| Formula | Symmetry | System | Method | Remark | Result | experiment |
|---|---|---|---|---|---|---|
| Mo3Cd | Pm-3n | - | DFT (r2SCAN) | - | ρ_calc 10.22 g cm⁻³; mean nearest-neighbour distance 2.608 Å; a-axis lattice constant 5.066 Å; mean bond length at the Cd site for 12-fold coordination 2.832 Å | - |
| ordered TiMoGe0.5Si0.5 | P4mm | - | DFT (r2SCAN) | - | ρ_calc 7.120 g cm⁻³; mean nearest-neighbour distance 2.564 Å; a-axis lattice constant 3.563 Å; unit-cell parameter c 7.134 Å; mean bond length at the Mo site for 5-fold coordination 2.605 Å | - |
| PtPdNiAl | Pmmm | - | DFT-PBEsol | - | ρ_calc 12.13 g cm⁻³; mean nearest-neighbour distance 2.622 Å; a-axis lattice constant 3.549 Å; b 3.861 Å; unit-cell parameter c 3.869 Å; mean bond length at the Al site for 12-fold coordination 2.660 Å | - |
| Ni3HgAlGa | Pmmm | 1/1 superlattice | DFT (r2SCAN) | - | ρ_calc 10.09 g cm⁻³; mean nearest-neighbour distance 2.502 Å; a-axis lattice constant 2.935 Å; b 5.753 Å; unit-cell parameter c 9.225 Å; mean bond length at the Al site for 8-fold coordination 2.463 Å | - |
| ordered InAl0.5Ga0.5Se3 | R3m | 2/2 superlattice | r2SCAN+D3(BJ) | - | ρ_calc 5.232 g cm⁻³; mean nearest-neighbour distance 2.488 Å; a-axis lattice constant 3.919 Å; unit-cell parameter c 114.6 Å; mean bond length at the Ga site for 4-fold coordination 2.452 Å; mean bond length at the Al site for 4-fold coordination 2.432 Å | - |
| A15 W3Si | - | - | DFT (r2SCAN) | - | ρ_calc 16.23 g cm⁻³; mean nearest-neighbour distance 2.529 Å; a-axis lattice constant 4.913 Å; mean bond length at the W site for 14-fold coordination 2.855 Å | density 16.2 g/cm³ (X-ray), a = 4.91 Å (A15) |
| TiNiPt2AlGa | Pmm2 | 2/2 superlattice | DFT (r2SCAN) | - | ρ_calc 11.58 g cm⁻³; mean nearest-neighbour distance 2.571 Å; a-axis lattice constant 3.871 Å; b 3.915 Å; unit-cell parameter c 22.46 Å; mean bond length at the Al site for 12-fold coordination 2.697 Å | - |
| LaGdTa2O8 | P-1 | 2/2 superlattice | DFT-PBEsol | - | ρ_calc 8.358 g cm⁻³; mean nearest-neighbour distance 1.995 Å; a-axis lattice constant 5.227 Å; b 5.575 Å; unit-cell parameter c 10.80 Å; mean bond length at the Gd site for 8-fold coordination 2.412 Å | - |
| Ba2Sr2Pt2AuZn | P3m1 | 4 + 4 superlattice | DFT (r2SCAN) | - | ρ_calc 6.191 g cm⁻³; mean nearest-neighbour distance 2.977 Å; a-axis lattice constant 4.595 Å; unit-cell parameter c 32.34 Å; mean bond length at the Ba site for 6-fold coordination 3.350 Å; mean bond length at the Sr site for 6-fold coordination 3.255 Å | - |
| MnFeIr4Co2 | Pmmm | 1/1 superlattice | DFT-PBEsol | - | ρ_calc 16.73 g cm⁻³; mean nearest-neighbour distance 2.577 Å; a-axis lattice constant 3.564 Å; b 3.725 Å; unit-cell parameter c 7.457 Å; mean bond length at the Mn site for 12-fold coordination 2.597 Å | - |
| InSn | P4/nmm | 2/2 superlattice | DFT-PBEsol | - | ρ_calc 7.458 g cm⁻³; mean nearest-neighbour distance 3.220 Å; a-axis lattice constant 3.653 Å; unit-cell parameter c 7.793 Å; mean bond length at the Sn site for 10-fold coordination 3.310 Å; mean bond length at the In site for 10-fold coordination 3.329 Å | - |
| MnIr3 | P63/mmc | - | DFT (r2SCAN) | not the ground state | ρ_calc 18.70 g cm⁻³; mean nearest-neighbour distance 2.670 Å; a-axis lattice constant 5.465 Å; unit-cell parameter c 4.335 Å; mean bond length at the Mn site for 12-fold coordination 2.701 Å | - |
| Mn2CoNiSi2 | P21/c | 2/2 superlattice | DFT-PBEsol | - | ρ_calc 6.876 g cm⁻³; mean nearest-neighbour distance 2.298 Å; a-axis lattice constant 7.081 Å; b 6.804 Å; unit-cell parameter c 5.688 Å; cell angle beta (conventional cell) 90.05 deg | - |
| Ba4Pt2CuAu | R3m | 1/1 superlattice | DFT (r2SCAN) | - | ρ_calc 6.391 g cm⁻³; mean nearest-neighbour distance 3.002 Å; a-axis lattice constant 4.643 Å; unit-cell parameter c 50.11 Å; mean bond length at the Cu site for 3-fold coordination 2.680 Å; mean bond length at the Au site for 3-fold coordination 2.681 Å | - |
| TaNiP | Pnma | - | DFT (r2SCAN) | - | ρ_calc 11.74 g cm⁻³; mean nearest-neighbour distance 2.371 Å; a-axis lattice constant 6.085 Å; b 3.561 Å; unit-cell parameter c 7.063 Å; mean bond length at the Ni site for 12-fold coordination 2.622 Å | - |
| CaCo2Ga2 | Fddd | - | DFT (r2SCAN) | - | ρ_calc 5.819 g cm⁻³; mean nearest-neighbour distance 2.451 Å; a-axis lattice constant 5.434 Å; b 9.927 Å; unit-cell parameter c 12.59 Å; mean bond length at the Ca site for 18-fold coordination 3.269 Å | - |
| Gd2VAsO8 | I-4m2 | 1 + 1 superlattice | DFT-PBEsol | - | ρ_calc 5.824 g cm⁻³; mean nearest-neighbour distance 1.808 Å; a-axis lattice constant 7.163 Å; unit-cell parameter c 6.316 Å; mean bond length at the V site for 4-fold coordination 1.708 Å; mean bond length at the As site for 4-fold coordination 1.699 Å | - |
| ZnHgAs2P2 | P2221 | 2 + 2 superlattice | DFT (r2SCAN) | - | ρ_calc 5.983 g cm⁻³; mean nearest-neighbour distance 2.388 Å; a-axis lattice constant 4.472 Å; b 7.457 Å; unit-cell parameter c 7.953 Å; mean bond length at the Zn site for 4-fold coordination 2.534 Å | - |
| BaSrMgZnN | Pmmm | 1/1 superlattice | DFT (r2SCAN) | - | ρ_calc 4.226 g cm⁻³; mean nearest-neighbour distance 2.625 Å; a-axis lattice constant 4.130 Å; b 5.408 Å; unit-cell parameter c 5.783 Å; mean bond length at the Ba site for 2-fold coordination 2.892 Å | - |
| ordered CaPd2Sn0.5Ge0.5Si | P4mm | 2/2 superlattice | DFT (r2SCAN) | - | ρ_calc 6.600 g cm⁻³; mean nearest-neighbour distance 2.610 Å; a-axis lattice constant 4.308 Å; unit-cell parameter c 20.43 Å; mean bond length at the Ge site for 5-fold coordination 2.516 Å; mean bond length at the Sn site for 5-fold coordination 2.659 Å | - |
| ordered Sr0.5Ca0.5MoO4 | I-4 | 1/1 superlattice | DFT (r2SCAN) | - | ρ_calc 4.473 g cm⁻³; mean nearest-neighbour distance 1.902 Å; a-axis lattice constant 5.332 Å; unit-cell parameter c 11.69 Å; mean bond length at the Sr site for 8-fold coordination 2.562 Å; mean bond length at the Ca site for 8-fold coordination 2.500 Å | - |
| Nb5V5Pd2 | Pmma | 2/2 superlattice | DFT (r2SCAN) | - | ρ_calc 8.261 g cm⁻³; mean nearest-neighbour distance 2.568 Å; a-axis lattice constant 4.492 Å; b 9.408 Å; unit-cell parameter c 8.867 Å; mean bond length at the V site for 8-fold coordination 2.659 Å | - |
| Hf2NiCu3AlGa | P3m1 | 1/1 superlattice | DFT (r2SCAN) | - | ρ_calc 9.947 g cm⁻³; mean nearest-neighbour distance 2.518 Å; a-axis lattice constant 4.140 Å; unit-cell parameter c 7.908 Å; mean bond length at the Al site for 6-fold coordination 2.490 Å; mean bond length at the Ga site for 6-fold coordination 2.488 Å | - |
| ordered Ta0.5Nb1.5CoNi | Cm | 2/2 superlattice | DFT (r2SCAN) | - | ρ_calc 10.14 g cm⁻³; mean nearest-neighbour distance 2.527 Å; a-axis lattice constant 11.52 Å; b 6.261 Å; unit-cell parameter c 6.313 Å; cell angle beta (conventional cell) 90.15 deg | - |